First-principles data

formula	space group	case	method	remark	result
FeAu	P4/mmm	-	r2SCAN + spin-orbit coupling	-	orbital moment per Fe atom (M ∥ c) 0.056 μ_B; m<sub>orb</sub>(Fe) for M ∥ [110] 0.033 μ_B; m<sub>orb</sub>(Au) for M ∥ [110] 0.042 μ_B
Mg<sub>5</sub>AuIn<sub>4</sub>	P4/mmm	-	DFT (r2SCAN)	-	V<sub>zz</sub>(Au) 6.58 ×10²¹ V/m²; EFG asymmetry parameter η at the Au site 0.00; magnitude of C<sub>Q</sub>(Au) 87.0 MHz; max. NQR freq. (Au) 43.5 MHz
Ca<sub>2</sub>NiIrN<sub>2</sub>	P4<sub>2</sub>/mnm	-	DFT (r2SCAN)	-	magnitude of C<sub>Q</sub>(Ir) 1136 MHz; max. NQR freq. (Ir) 568 MHz
Ruddlesden-Popper Sr<sub>4</sub>Fe<sub>3</sub>O<sub>10</sub>	-	-	DFT (r2SCAN)	-	T<sub>MF</sub> 797 K; θ<sub>CW</sub> 783 K; spin-wave bandwidth 246 meV
La3Si3Cl2	C2/m	electrons	r2SCAN + spin-orbit coupling	The undoped crystal's own electrons and holes change the coefficient by 10 μV/K or more up to 10²¹ per cm³ at 300 K, up to 10²¹ at 600 K and up to 10²¹ at 900 K, and the second set's often at heavier doping and lower temperature too. Those values hang on the overlap, and on giving electrons and holes the same relaxation time. r2SCAN can close a real gap. HSE06 gives these bands no gap	Seebeck coefficient S at T = 600 K and doping concentration 1e+18 cm⁻³ -15 uV/K; Seebeck coefficient S at T = 600 K and doping concentration 1e+19 cm⁻³ -15 uV/K; Seebeck coefficient S at T = 600 K and doping concentration 1e+20 cm⁻³ -14 uV/K
NiAuSn	Pnma	-	DFT (r2SCAN)	-	magnitude of C<sub>Q</sub>(Au) 332 MHz; max. NQR freq. (Au) 181 MHz
TiPdCuAu	I-4m2	197Au Mössbauer spectrum	DFT (r2SCAN)	-	quadrupole splitting ΔE<sub>Q</sub> of Au -1.32 mm/s; V<sub>zz</sub>(Au) -12.4 ×10²¹ V/m²; EFG asymmetry parameter η at the Au site 0.00
Ir<sub>3</sub>AuZn<sub>4</sub>	I4/mmm	-	DFT (r2SCAN)	-	V<sub>zz</sub>(Au) -0.10 ×10²¹ V/m²; EFG asymmetry parameter η at the Au site 0.00; magnitude of C<sub>Q</sub>(Au) 1.28 MHz; max. NQR freq. (Au) 0.641 MHz